DFT results

Q: What does DD-r²SCAN give for hydrogen in an interstitial position complexed with an oxygen self-interstitial in hafnium zirconate (HfZrO<sub>4</sub>) (space group Pc) (chemically ordered alloy, most stable configuration at every charge state) (remark: not checked against measurements)?
A: The lowest principal value of the elastic dipole (positive if it expands the crystal) (charge +1, Fermi level at the valence band top) is 3.3 eV, the middle principal value of the elastic dipole (positive if it expands the crystal) (charge +1, Fermi level at the valence band top) is 10.2 eV and the highest principal value of the elastic dipole (positive if it expands the crystal) (charge +1, Fermi level at the valence band top) is 19.2 eV.